DFT results

Calculations on Al6IrSi2 (P-62m) with DFT-PBEsol (remark: without LO-TO splitting) yield a highest zone-center phonon frequency of 374 cm⁻¹.

With DFT-r2SCAN, we obtain for I_Se (site 4 of 4) in Sn2Pb5Se7 (C2/m) (1 of 14 replaced) (remark: doubtful: two programs disagree under PBEsol) a lattice constant b of 30.45 Å.

Calculations on MgZnTe2 (I-42d) with DFT-PBEsol yield a calculated smallest direct gap of 1.771 eV.

With BLYP+D3(BJ), we obtain for Br_S in AgCuS (copper silver sulfide) (Cmcm) (1 of 8 replaced) (remark: doubtful: it includes the strain energy of another functional's geometry) a substitution energy of 1.4 eV.

Calculations on the (110) surface of TiMnPtAl (F-43m) (8.5 Å film) with DFT-HSE06 yield an ionization potential of 5.0 eV.

Calculations on Mg3BN3 (P63/mmc) with SCAN0 yield a calculated widest gap near the Fermi level of 3.414 eV and a calculated gap between filled and empty levels of 3.414 eV.

Calculations on Sn2GeCl8 (P21/c) with BEEF-vdW (remark: doubtful: it includes the strain energy of another functional's geometry) yield an energy of mixing from Sn3Cl8 and Ge3Cl8 in the P21/c structure of 26.54 meV/atom.

With DFT-r2SCAN, we obtain for the (11-20) surface of IrO3 (R-3c) (4.8 Å film) a work function of 7.0 eV.

Calculations on NiTi3(001) surface (Cmcm) (6.1-Å-thick slab) with DFT-HSE06 yield a density of states within about 0.2 eV of the Fermi level of 0.986 states/eV per atom.

Calculations on ordered Cs0.5Rb0.5Na2As0.5P0.5 (C2) with DFT-HSE06 yield a density of 2.701 g/cm³, a mean distance to the nearest neighbour of 3.133 Å, a lattice constant a of 10.05 Å, a lattice constant b of 14.70 Å, a lattice constant c of 8.552 Å and a β of the conventional cell of 126.0 °.

With DFT-r2SCAN, we obtain for Cu2TlInS4 (I-4) a lattice constant a of 5.573 Å and a lattice constant c of 11.20 Å.

Calculations on AlZnY2 (Fm-3m) with DFT-r2SCAN yield a lattice constant a of 7.183 Å.

With LAK, we obtain for TiSi3O8 (P3m1) (remark: doubtful: it includes the strain energy of another functional's geometry) a formation energy of -3.1 eV per atom.

Calculations on Al12Cr(001) surface (Im-3) (3.7-Å-thick slab) with rMS-RPBEl yield a calculated band gap of 0.0 eV.

Calculations on Au_Fe in PtRh6Fe (P4/mmm) (1 of 4 replaced) with DFT-PBEsol yield a lattice constant a of 5.361 Å, a lattice constant c of 3.795 Å, a mean distance from the doped site to its 12 nearest neighbours of 2.724 Å and a change in volume per atom of 1.180 %.

With DFT-r2SCAN, we obtain for NiZr2S4(010) surface (Cm) (7.3-Å-thick slab) a calculated smallest direct gap of 0.703 eV.

With DFT-HSE06, we obtain for a neutral Cl-on-Zr antisite in a sheet of ZrCl (36-atom cell) a density of states within about 0.4 eV of the Fermi level of 0.325 states/eV per atom.

With DFT-HSE06, we obtain for S substituting for As (next to 3 Ga and 1 In) in InGa2PAs2 (Cm) (1 in 12) (remark: doubtful) a substitution energy of 0.7 eV.

Calculations on ordered La2Te0.75S2.25 (C2) with DFT-PBEsol yield a mean electron effective mass of 0.74 electron masses.

Calculations on ordered Zr1.5Ti2.5AuAg (Imm2) with TM (remark: doubtful: it includes the strain energy of another functional's geometry) yield a formation energy of -0.2 eV per atom.

Calculations on the (100) surface of VTaC2 (C2/m) (12.9 Å film) with DFT-PBEsol yield a surface energy of 1.6 J/m².

With DFT-HSE06, we obtain for Ga_Mg in zinc-blende magnesium telluride (1 of 16 replaced) (remark: doubtful: it includes the strain energy of another functional's geometry) a substitution energy of 2.2 eV.

Calculations on NaCl-type radium oxide with TPSS yield a calculated smallest direct gap of 1.887 eV.

Calculations on Ge_Al (6-fold site) in theta-aluminum(III) oxide (C2/m) (1 of 12 replaced) with DFT-PBEsol yield a net spin moment of the cell of 0.958 μB and a largest spin moment on one atom of 0.338 μB.